{"formula": "t-Hf₀.₅Zr₀.₅O₂:Sc (P42/nmc) with 12.5% Sc on the cation sublattice and 3.12% charge-compensating V_O on the O sublattice", "case": "polar-phase (111) in-plane lattice, ε∥ = 0%, this phase in its lowest-energy epitaxial orientation, single quasirandom Hf₁₄Zr₁₄Sc₄O₆₂ supercell", "xc": "DFT (r2SCAN)", "remark": "not checked against measurements", "⟨ε∞⟩": 4.83}